First-principles data

* CaZn in P4/mmm, #123: DFT (PBEsol) (remark: doubtful) energy relative to the Cmcm phase 15.22 meV/atom
* PuPt in R-3m, #166: hybrid DFT (HSE06) (remark: not the ground state; doubtful: it includes the strain energy of another functional's geometry) energy relative to the Cmcm phase 1005 meV/atom
* lanthanum monogermanide in P63/mmc, #194, starting model isostructural with NiAs: PET-MAD-S 1.6 (machine-learned potential) energy relative to the Cmcm phase 313.6 meV/atom
* BrI in Cmcm, #63, Cmc21 symmetry before relaxation: rev-vdW-DF2 energy relative to the Cmcm phase -0.09 meV/atom
* matlockite-type PbFBr: PET-MAD-S 1.6 (machine-learned potential) (remark: doubtful: it includes the strain energy of another functional's geometry) energy relative to the Cmcm phase -60.74 meV/atom
* yttrium monocarbide in P63/mmc, #194: RPA@r²SCAN energy relative to the Cmcm phase 184.4 meV/atom
* Hf2FeSi in I-4m2, #119: r²SCAN+rVV10 (remark: doubtful: it includes the strain energy of another functional's geometry) energy relative to the Cmcm phase 74.43 meV/atom
* BaIrGa2 in R-3m, #166: BEEF-vdW (remark: doubtful: it includes the strain energy of another functional's geometry) energy relative to the Cmcm phase 22.40 meV/atom
* La2InTe in R-3m: r²SCAN+D3(BJ) (remark: doubtful: it includes the strain energy of another functional's geometry) energy relative to the Cmcm phase 93.06 meV/atom
* V3C in Pmmn, #59: optB88-vdW (remark: doubtful: it includes the strain energy of another functional's geometry) energy relative to the Cmcm phase 32.02 meV/atom
* CuAl in R-3m, #166: RPA@r²SCAN energy relative to the Cmcm phase 59.14 meV/atom
* NaHg in Pm-3m, #221: rSCAN (remark: doubtful: it includes the strain energy of another functional's geometry) energy relative to the Cmcm phase 8.91 meV/atom
* YGe in P63/mmc, started as wurtzite: SCAN (remark: doubtful: it includes the strain energy of another functional's geometry) energy relative to the Cmcm phase 615.0 meV/atom
* IrSn in Pm-3m, #221: RPA@r²SCAN energy relative to the Cmcm phase 321.4 meV/atom
* LaBi2 in P4/nmm, #129: SevenNet-l3i5 (machine-learned potential) (remark: doubtful: it relaxed to a cell whose proportions differ from the given one's by over 8%) energy relative to the Cmcm phase 75.33 meV/atom
* NbIr2Co in P4/mmm, #123: HSEsol (remark: doubtful: it includes the strain energy of another functional's geometry) energy relative to the Cmcm phase -5.66 meV/atom